compound, space group, functional, result
Hf3NbN4, Pm-3m, LDA, electronic DOS in a window of about ±0.2 eV centered on the Fermi energy 0.387 states/eV per atom
ThCr2Si2-type BaRu2As2, I4/mmm, revPBE, V/N 22.4 Å³ per atom